one yttrium atom on an unsupported, defect-free monolayer of 1H-WS$_2$
functional: rev-vdW-DF2 on r2SCAN+rVV10 geometries
remark: not checked against measurements; assumes that the spin changes freely
trans-sheet penetration energy barrier measured from the as-landed position: 5.47 eV

a-InGaZnO$_4$ (low density, 4.75 g/cc), O atom (neighbours Ga at 1.83 Å (which has 4 O), Ga at 1.87 Å (4 O), Zn at 2.02 Å (4 O); 2.53 Å from the defect) at an O vacancy holding one H (charge -1; as H on metal; the missing O was bonded to 2 In and 1 Zn; nearest metals In at 2.1 Å, In at 2.1 Å, Zn at 2.2 Å, Zn at 2.7 Å and Zn at 3.6 Å)
functional: r²SCAN
remark: not checked against measurements; a learned potential made the glass; metals trap two of the electrons, and in HSE06 such forms are almost never as stable as charge +1; without the cell's charged background, about 0.2 eV higher per unit of positive charge; with the core hole its sign may differ
initial-state chemical shift of the O 1s binding energy from its mean in the defect-free film: -0.14 eV
O 1s binding energy shift in the initial-state approximation, relative to the same atom without the defect: -0.79 eV

single-atom Si adsorbate on the Mo(111) facet
functional: rev-vdW-DF2
remark: this method missed its lab check
formation energy (reference species: SiH$_4$(g), H$_2$(g)): -1.89 eV

gas-phase dissociative ionization e⁻ + Sb(vinyl)Cl2 → SbCl2 + C2H3⁺ + 2 e⁻
functional: PBE0-D3(BJ)//ωB97X-D3(BJ)
remark: not checked against measurements
thermochemical threshold E$_{th}$(0 K): 11.46 eV

one Ag atom replacing one Al atom 2.3 Å under the Al-terminated (001) face of theta-phase CuAl$_2$
functional: r2SCAN+rVV10 on rescaled rev-vdW-DF2 geometries
remark: the same calculation in rev-vdW-DF2 missed its lab check on pure metals
E$_{sub}$ (Ag replacing Al, solid Ag and Al as references): 0.57 eV
solute segregation energy (zero at the corresponding site 4.7 Å deep, negative where this site is more stable): 0.05 eV

layered hexagonal (held flat) ZnO with Sr on 25% of the cation sites, stress-free, one quasi-random Zn36Sr12O48 cell
functional: r2SCAN+rVV10
remark: not checked against measurements
lattice constant a: 3.571 angstrom
cell length c: 4.761 angstrom

amorphous In-Ga-Zn-O (In:Ga:Zn = 1:1:2), H atom (neighbours Zn at 1.69 Å (which has 3 O), In at 1.90 Å (4 O); nearest O at 2.60 and 2.60 Å) at interstitial H (charge -1; as H on metal; nearest metals Zn at 1.7 Å, In at 1.9 Å, Ga at 2.9 Å, Zn at 3.4 Å and Zn at 3.5 Å)
functional: r²SCAN
remark: such values missed their lab check, which had only other elements; a learned potential made the glass; usually not the lowest form at this charge; the sign means little, as η is near 1
²H QCC (C_Q): 0.040 MHz
EFG asymmetry parameter η: 0.91

Ce-alloyed polar Pca2₁ HfO$_2$ with Ce on 3.12% of cation sites, unstressed, one Hf$_{31}$CeO$_{64}$ SQS, uniform polarization inversion, polar → tetragonal → reversed polar
functional: r²SCAN
remark: the same calculation in r2SCAN+rVV10 missed its lab check; real films switch at far lower fields
forward-switching intrinsic E$_c$, from the steepest gradient of the energy–polarization path: 18.0 MV/cm
E$_c$,int from the path's maximum slope, backward direction: 18.1 MV/cm

Nb_4 cluster on 1L-MoS$_2$, lowest-energy structure found, unreacted with the surface
functional: HSE06+D3(BJ)//r2SCAN+rVV10
remark: the same calculation in r2SCAN+rVV10 missed its lab check; rests on an intact structure that is metastable against reacting with the surface
E$_b$/n relative to isolated adatoms (positive = attractive): 1.61 eV
binding energy per atom relative to free atoms (positive = bound): 4.47 eV
fragmentation energy, N → 2 + 2 atoms, both fragments adsorbed: 2.94 eV

TiF$_4$* → TiF$_3$* + F* on Si-terminated C54-TiSi$_2$(111) with 17.6 Ti/nm² preadsorbed, periodic surface cell of 1.36 square nanometres
functional: harmonic transition-state theory on RPBE//rev-vdW-DF2
remark: the saddle has no imaginary mode on a rigid slab; may be too fast, as any rise to the separated fragments isn't counted
log10 of the reaction probability per gas-surface collision at 300 °C: 0.0

reaction Ru(EtCp)(dmpd)* → Ru(dmpd)* + (EtCp)* on Ru(0001) precovered with 0.6 (EtCp) per nm², 1.59 nm² cell, dmpd: 2,4-dimethylpentadienyl
functional: r2SCAN+rVV10//rev-vdW-DF2
remark: the same calculation in rev-vdW-DF2 missed its lab check on clean surfaces' barriers; any barrier to entering the layer is left out; DFT didn't follow the whole path; the saddle is mainly another motion than the bond's breaking
apparent activation barrier, referenced to the gas-phase reactant: -0.47 eV

transition state of the first step in aqueous-phase Ga-O cleavage of the Ga$_2$O$_3$ model compound Ga(OH)$_2$(H$_2$O)-OGa(OH)$_2$(H$_2$O) by Cl⁻, 3 further explicit waters, etchant at 1 mol/L, a path on which the metal first binds the new group; at this point: Ga-Cl forms and H transfer
functional: ωB97M-V/SMD//B3LYP-D4
Ga-O WBO (bond to leaving group): 0.44
intrinsic atomic orbital (IAO) charge on the Ga center: 1.25 e
intrinsic atomic orbital (IAO) charge of the departing oxygen: -0.82 e
Wiberg bond order (WBO) of the forming gallium–chlorine bond: 0.38

rutile germanium oxide [P4$_2$/mnm], N on the O site paired with a vacancy on the O sublattice (N$_{\mathrm{O}}$–V$_{\mathrm{O}}$), lowest-energy configuration for each charge state
functional: HSE06
remark: its two charges lie on unlike sites or axes; not checked against measurements
Fermi level above E$_V$ at which the stable charge state changes between +1 and -1, for a hydrostatic volume change of -1.5%: 3.160 eV
Fermi level above E$_V$ at which the stable charge state changes between +1 and -1, for a hydrostatic volume change of +1.5%: 3.141 eV
defect level E(+1/-1) − E$_v$, (001) biaxial strain of -2%: 3.267 eV
defect level E(+1/-1) − E$_v$, (001) biaxial strain of +2%: 3.051 eV
ε(+1/-1) − E$_{VBM}$ for the lowest-energy orientation under [100] uniaxial stress at -1% strain: 3.171 eV
ε(+1/-1) − E$_{VBM}$ for the lowest-energy orientation under [100] uniaxial stress at +1% strain: 3.140 eV

clean (0001) surface of the α polymorph of Al$_2$O$_3$, reaction HfCl4 → HfCl3* + Cl* (dissociative adsorption), 1.37 nm² simulation cell
functional: r2SCAN+rVV10
net charge of the reacting O atom from Bader analysis of the transition state: -1.56 e
net charge of the reacting Al atom from Bader analysis of the transition state: 2.56 e
net charge of the reacting Hf atom from Bader analysis of the transition state: 2.59 e
net charge of the reacting Cl atom from Bader analysis of the transition state: -0.82 e

gallium(III) phosphide, Ga self-interstitial (Ga$_{\mathrm{i}}$), lowest-energy configuration for each charge state
functional: HSE06
remark: not checked against measurements
trap level E$_t$ − E$_v$ (3+/2+): 0.24 eV
pressure coefficient of the energy separation from the VBM up to the (+3/+2) level: -14 meV/GPa
pressure derivative of the (+3/+2) level depth below the conduction-band minimum: -7 meV/GPa

amorphous In-Ga mixed oxide with a molar In-to-Ga ratio of 1:2, Ga atom (bonded to 4 O; 3.08 Å from the defect) at interstitial H (charge -1; as H on metal; nearest metals Ga at 1.5 Å, Ga at 2.2 Å, Ga at 2.8 Å, Ga at 3.1 Å and Ga at 3.7 Å)
functional: r²SCAN
remark: not checked against measurements; a learned potential made the glass; usually not the lowest form at this charge; includes a lasting rearrangement of the glass; without the cell's charged background, about 0.2 eV higher per unit of positive charge; with the core hole its sign may differ
initial-state chemical shift of the Ga 1s binding energy from its mean in the defect-free film: -0.26 eV
Ga 1s binding energy shift in the initial-state approximation, relative to the same atom without the defect: -0.11 eV

a free-standing (101) film of 8 cation layers cut from polar orthorhombic (Pca21) HfO2, polar axis c, in-plane lattice relaxed, with areas as cut, bare, faces named by its polarization as cut
functional: r2SCAN+rVV10
remark: not checked against measurements; the film left that phase as it relaxed, and what it became depends on the search
average bond length in cation layer 7 from the positive polar surface: 2.121 angstrom
average bond length in cation layer 8 from the positive polar surface: 2.064 angstrom

beta-Ga2O3 [C2/m], interstitial Ga, charge +2, spin 1/2, about Cs symmetry, nucleus: Ga with 4 O at 1.86 to 2.00 Å and 1 Ga at 2.49 Å, part of the defect, 2.49 Å from the atom with the most spin
functional: HSE06
remark: this charge is never the stable one; the isotropic part lacks core polarization
A$_{iso}$(⁶⁹Ga): 921 MHz
anisotropic part (A∥ − a$_{iso}$)/2 of the ⁶⁹Ga hyperfine interaction: 47.3 MHz

Si(110) with H termination away from the reaction site, reaction Si2H6(g) → Si2H5* + H* (dissociative adsorption) at two bonded surface atoms (bare Ge and bare Ge), 1.25 nm² simulation cell
functional: r2SCAN+rVV10
remark: this method missed its lab check on barriers
energy barrier measured from the adsorbed state: 0.61 eV
transition-state energy relative to the separated reactants: 0.19 eV
reverse reaction barrier: 2.01 eV
overall reaction barrier, maximum energy rise from any state to a subsequent state: 0.61 eV

β-Si$_3$N$_4$(0001) with 6.0 NH$_2$/nm² and 6.0 NH/nm², band of the rock of CH3 bonded to N (mixed with the rock of CH3 bonded to C; the higher in wavenumber of 2 such; 3 modes per cell) at the reacting site after the step N-H* + Hf(NEtMe)4 → N-Hf(NEtMe)3* + HNEtMe, slab model with a cell area of 1.5 nm²
functional: PBEsol
remark: not checked against measurements; the product may have lower forms; rough, from few k-points
in-plane IR intensity per cell (x + y): 240 km/mol

4H-SiC(0001) with 1 ML of OH atop Si, after OH-to-F exchange at 1.0 sites per nm², removal of one surface atom as SiF(g), in-plane supercell area: 0.98 nm2
functional: rev-vdW-DF2//r2SCAN+rVV10
remark: not checked against measurements; an upper bound; on the hexagonally stacked one of this polytype's two terraces; the starting surface has a lower form
lowest-energy removal cost among the sites examined, any ligands taken off the surface: 9.37 eV

the aqueous cleavage of the Si-O bond of Si(OSi(OH)3)2F-OSi(OH)3 (a cluster model of SiO2) by F⁻, 3 further explicit waters, etchant at 1 mol/L, associative path
functional: PBE0-D3(BJ)/SMD//B3LYP-D4
remark: this method missed its lab check
Gibbs free energy of association of the separated reactants into the reactant complex at 25 °C: -24.7 kJ/mol
ΔG(separated reactants → intermediate adduct) at 25 °C: 15.2 kJ/mol
ΔG of TS2 vs. separated reactants (Si–O cleavage, 25 °C): 56.5 kJ/mol
Gibbs free energy of the product complex relative to the separated reactants at 25 °C: 24.4 kJ/mol

α-cristobalite SiO2(101) with 4.9 single silanols per nm², reaction O-[C3H9Si]* + Ru(EtCp)2 → O-Ru(EtCp)* + [C3H9Si]EtCp (Ru(EtCp)2 = bis(ethylcyclopentadienyl)ruthenium) at a full inhibitor layer of (dimethylamino)trimethylsilane (bound by SiMe3(NMe2) + H* → SiC3H9* + C2H7N; 2.5 per nm²), less one molecule per cell,, 1.63 nm² cell
functional: r2SCAN+rVV10
remark: not checked against measurements
reaction energy with the products still adsorbed, referenced to the separated reactants: 2.47 eV

oxidation of the Si-H bond in the SiGe cluster model Si(GeH$_3$)(SiH$_3$)$_2$-H by aqueous peracetic acid, etchant conc. 1 M, single-step oxidation, 3 added explicit H₂O
functional: ωB97M-V/SMD//B3LYP-D4
remark: this method missed its lab check
E$_{el}$(reactant complex) − E$_{el}$(separated reactants): -32.4 kJ/mol
E$_{el}$(product complex) − E$_{el}$(separated reactants): -446.7 kJ/mol